DFT results

crystal, functional, remark, result
Zr₂Ni/aluminum nitride (10-10), r2SCAN, -, interface energy E_int 1.12 J/m²
LaZn₄/AlGaN₂(000-1), r2SCAN with HSE06 band edges, this method failed its lab check, n-type Schottky barrier height 2.16 eV; p-type Schottky barrier height 2.02 eV
1L-PtSeTe/1L-ZrSSe, r2SCAN+rVV10 with HSE06 band edges, "unreliable, as it has next to no gap", conduction band step from ZrSSe to PtSeTe 0.964 eV
Pm-3m YMg(110) on Cmcm BaPdS2(110), r2SCAN+rVV10, -, smallest cross-interface atomic separation 2.41 angstrom; dipole potential step across the interface 0.86 eV
RbLaO₂(10-14) [R-3m]/AlGaAs₂(112) [P-4m2] [zincblende (110)] junction, r2SCAN+rVV10, -, separation work 0.91 J/m²; smallest cross-interface atomic separation 1.76 angstrom; dipole potential step across the interface -3.34 eV
cadmium fluoride (110) [Fm-3m] on top of DyNiSb(110) [F-43m], r2SCAN+rVV10 with HSE06 band edges, 4f levels left out, valence band step from DyNiSb to CdF₂ -5.16 eV; conduction band step from DyNiSb to CdF₂ -0.37 eV
magnesium oxide (100) [Fm-3m]/copper niobium selenide (100) [P-43m] junction, r2SCAN+rVV10, -, smallest cross-interface atomic separation 1.91 angstrom
zinc sulfide (110) [F-43m] on top of gallium antimonide (110) [F-43m], r2SCAN+rVV10 with HSE06 band edges, -, valence band step from GaSb to ZnS -1.84 eV; conduction band step from GaSb to ZnS 0.95 eV
Fm-3m Mg2Ge(111) on P63/m AcCl3(10-10), r2SCAN+rVV10, -, separation work 0.32 J/m²; smallest cross-interface atomic separation 2.67 angstrom; dipole potential step across the interface -0.42 eV
monolayer WSi2N4 on VSe2, r2SCAN+rVV10, -, unrelaxed separation energy per unit area 0.307 J/m²; interface distance d 3.396 angstrom; contact work function 5.231 eV; change in vacuum level upon adsorption of the 2D material -0.204 eV
platinum diselenide (0001) [P-3m1]/lead selenide (100) [Fm-3m] junction, r2SCAN+rVV10, -, smallest cross-interface atomic separation 3.50 angstrom; dipole potential step across the interface 0.42 eV
aluminum(100) [Fm-3m]/InGaN₂(100) [Pmc2₁] [wurtzite (11-20)] junction, r2SCAN+rVV10, this method failed a lab check: work of separation, separation work 2.42 J/m²
"ditantalum silicide/silicon(001), with Er segregation", r2SCAN, -, interface energy E_int 1.04 J/m²
cadmium tin phosphide (110) [I-42d] on top of zinc tin phosphide (110) [I-42d], HSE06, not checked against measurements, valence band step from ZnSnP₂ to CdSnP₂ -0.01 eV; conduction band step from ZnSnP₂ to CdSnP₂ -0.53 eV
Ge₀.₉₃₇₅Sn₀.₀₆₂₅/Zn₀.₄₃₇₅Mg₀.₅₆₂₅S heterojunction on a (110) GaAs substrate, HSE06 with spin–orbit coupling, this method failed a lab check: barrier for electrons, conduction band step from Ge₀.₉₃₇₅Sn₀.₀₆₂₅ to Zn₀.₄₃₇₅Mg₀.₅₆₂₅S 0.360 eV
nickel arsenide (10-10) [P6₃/mmc]/thallium bismuth sulfide (10-14) [R-3m] junction, r2SCAN+rVV10, -, smallest cross-interface atomic separation 2.27 angstrom; dipole potential step across the interface 0.67 eV